compound	system	functional	remark	adsorption energy (negative if bound) [eV]
N₂ on Cp-precovered Ir(111) (1.9 Cp/nm²)	slab cell with a surface area of 1.61 nm²	r²SCAN+rVV10//rev-vdW-DF2	the same calculation in rev-vdW-DF2 missed its lab check on clean surfaces; the layer has a lower arrangement that the search missed	-0.77
H2 adsorbed on Rh(100)	-	r²SCAN+rVV10//rev-vdW-DF2	the same calculation in rev-vdW-DF2 missed its lab check; some starts fell apart, so it may be short-lived	-0.08